B2GP-PLYP-D3(BJ)//ωB97X-D3(BJ) gives gaseous GeF3I (name: trifluoroiodogermane) an IE_v of 11.02 eV.
RPBE predicts that a-HfO$_2$/a-In$_2$O$_3$ interface with a nearby oxygen vacancy (1.0 Å into the amorphous HfO2 from interface 1, total charge 0, reaction: the O vacancy + H2 → 2 H on its cations) (remark: one path at one site in one model; an end point may not be fully relaxed; may include a change elsewhere in the stack; not checked against measurements) has an IS energy referenced to the separated reactants, neutral site and gas-phase H$_2$ of 1.52 eV.
harmonic transition-state theory on r2SCAN+rVV10//rev-vdW-DF2 predicts that the reaction CH3CH(CH3)OH* → CH3CH(CH3)O* + H* on Si-terminated C54-TiSi2(111) (remark: the same calculation in rev-vdW-DF2 missed its lab check on barriers) has a log10 of the forward rate coefficient in s⁻¹ at 200 °C of 9.3, a log10 of the forward rate coefficient in s⁻¹ at 300 °C of 9.8, a log10 of the forward rate coefficient in s⁻¹ at 400 °C of 10.2, a log10 of the backward rate constant in site⁻¹ s⁻¹ at 300 °C and unit coverages of 1.5 and a base-10 logarithm of the reactive sticking coefficient at 300 °C of -1.9.
transition-state theory on rev-vdW-DF2//r2SCAN+rVV10 gives the reaction N-H* + Mo(NtBu)2(NMe2)2 → N-Mo(NtBu)(NHtBu)(NMe2)2* (Mo(NtBu)2(NMe2)2 = bis(tert-butylimido)bis(dimethylamido)molybdenum) on AlN(0001) surface terminated by NH$_2$ on three quarters of the top Al and by NH$_3$ on the remaining quarter (1.00 nm² supercell, gas pressure 10 Pa) (remark: this method missed its lab check on sticking probabilities; a lower path may exist; crowded by its periodic images; the polar slab has an unscreened field; the product can fall back, so it assumes a further step that takes 1 s; the saddle may be that of another motion; with estimated vibrations) a common logarithm of the net per-site reaction rate in s⁻¹ at 150 °C, competition from other reactions ignored of -29.1, a common logarithm of the net per-site reaction rate in s⁻¹ at 250 °C, competition from other reactions ignored of -27.2, a common logarithm of the net per-site reaction rate in s⁻¹ at 350 °C, competition from other reactions ignored of -25.9 and a common logarithm of the net per-site reaction rate in s⁻¹ at 450 °C, competition from other reactions ignored of -25.0.
LAK + Boltzmann transport with a constant mean free path gives δ-Ni$_3$Sb (after r2SCAN structural relaxation, unit cell with a < c < b) (remark: the same calculation in r2SCAN missed its lab check) a weak-field ordinary Hall coefficient at 295 K with the magnetic field along the a axis of 0.873 ×10⁻¹⁰ m³/C, a 295 K ordinary Hall coeff. (low field, B along b, − for electrons, + for holes) of -0.488 ×10⁻¹⁰ m³/C, a 295 K low-field ordinary Hall coefficient (B along c, electrons negative, holes positive) of 0.186 ×10⁻¹⁰ m³/C and an ordinary ⟨R$_H$⟩ (295 K, B → 0, orientation average) of 0.190 ×10⁻¹⁰ m³/C.
rev-vdW-DF2 gives a substitutional Mo impurity at a lattice site 5.4 Å beneath the (100) surface of Cu (remark: this method missed its lab check on pure metals) an E$_{sub}$ (Mo replacing Cu, solid Mo and Cu as references) of 1.70 eV.
r2SCAN+rVV10 gives La,Y-codoped polar orthorhombic (Pca2_1) HfO$_2$ with La on 6.25% and Y on 6.25% of the cation sites and compensating vacancies on 3.12% of the O sites (zero pressure, one Hf$_{28}$La$_2$Y$_2$O$_{62}$ SQS) an effective number of nearest neighbors of La of 6.8, a mean bond distance of La to its bonded neighbours of 2.407 angstrom, an effective number of nearest neighbors of Hf of 6.5, a mean bond distance of Hf to its bonded neighbours of 2.126 angstrom, an effective number of nearest neighbors of Y of 6.9 and a mean bond distance of Y to its bonded neighbours of 2.289 angstrom.
r2SCAN gives diffusion of interstitial Na in hexagonal lanthanum(III) oxide (path: the lowest for long-range travel within one plane, charge +1) (remark: not checked against measurements) a migration energy barrier of 1.62 eV, an activation volume for migration (positive when the barrier increases with pressure) of 16.3 Å3, a biaxial strain sensitivity of the activation energy for migration, (001) plane, tension positive of 110 meV/%, a min. dE_m/dε over orientations (uniaxial stress ∥ [100], tensile ε > 0) of -9 meV/% and a max. dE_m/dε over orientations (uniaxial stress ∥ [100], tensile ε > 0) of 36 meV/%.
ωB97X-D3(BJ) gives gaseous AlMe(OtBu)⁺ (singlet, cation of: (tert-butoxo)(methyl)aluminium) a zero-point energy E$_{ZP}$ of 4.440 eV.
LC-ωPBE-D3(BJ)/SMD//B3LYP-D4 gives the reaction in water in which H$_2$O$_2$ oxidizes the Si–C bond of SiF$_3$-CH$_3$ (a molecular model of an organosilicate low-k material) (extra explicit H2O: 3, etchant: 1 mol/L, reaction type: multistep oxidation) (remark: this method missed its lab check) a Gibbs free energy of the reactant complex relative to the separated reactants at 25 °C of 32.0 kJ/mol, a ΔG(INT) vs. separated reactants (adduct, 25 °C) of 54.5 kJ/mol, a Gibbs energy of the second transition state relative to the separated reactants (C-O forms, Si-C breaks and O-O breaks, 25 °C) of 163.1 kJ/mol and a Gibbs free energy of the product complex relative to the separated reactants at 25 °C of -311.3 kJ/mol.
BEEF-vdW on rev-vdW-DF2 geometries predicts that an ordered monolayer of the thiol C11H24OS (R-SH → RS* + ½ H2, R = 11-hydroxyundecyl) on adsorbate-free Mo(110) surface (4.77 molecules per square nanometre, with 1 in the computational cell) (remark: not checked against measurements) has a reaction energy per molecule relative to the uncoated surface and gas-phase molecules (negative = favorable) of -2.88 eV and a bare-substrate work function of 4.79 eV.
detailed balance with unit sticking on optB88-vdW//rev-vdW-DF2 predicts that CH$_2$NH on Ru(10$\bar{1}$5) (remark: the same calculation in rev-vdW-DF2 missed its lab check on binding energies) has a common logarithm of the desorption rate coefficient k$_{des}$ in s⁻¹ at 200 °C of -6.3, a common logarithm of the desorption rate coefficient k$_{des}$ in s⁻¹ at 300 °C of -2.2 and a common logarithm of the desorption rate coefficient k$_{des}$ in s⁻¹ at 400 °C of 0.6.
LDA gives HfO$_2$:Al (6.25 cat%) in the monoclinic P21/c phase with compensating V_O on 1.56% of sites (Hf$_{30}$Al$_2$O$_{63}$ SQS supercell, one configuration, matched to the polar phase's (001) plane at -1% biaxial strain, own lowest-energy orientation) (remark: not checked against measurements) a relative energy with respect to the ferroelectric Pca2_1 film of -35.1 meV per formula unit.
LAK on r2SCAN geometries gives a Zn atom (bonded to 4 O at 1.93 to 2.10 Å) in low-density amorphous InGaZnO$_4$ (5.53 g/cm³) (quenched sample no. 3, free of defects) (remark: such values missed their lab check; a learned potential made the glass) a ⁶⁷Zn C_Q of 21.5 MHz.
HSE06-D3(BJ)//r2SCAN+rVV10 predicts that the etch step (*Ge)2(*GeH)SiH + H2O2(g) → (*Ge)2SiH(OH) + *GeH(OH) (H2O2 breaking the Si-Ge dimer bond) on Si$_{0.5}$Ge$_{0.5}$(100)-(2×1), with one H on each dimer atom (Si site with initial d(Si–H) = 1.49 Å and d(Si–Ge) = 2.38, 2.39, 2.44 Å, 1.22 nm² supercell) (remark: not checked against measurements; one random arrangement of the alloy) has an energy of the product relative to the separated reactants of -4.52 eV.
B2GP-PLYP-D3(BJ)//ωB97X-D3(BJ) gives the gas-phase ion-pair formation e⁻ + Ta(NEt)Br3 → Ta(NEt)Br2⁺ + Br⁻ + e⁻ (remark: not checked against measurements) a minimum energy thermochemically required for the reaction at 0 K of 8.64 eV.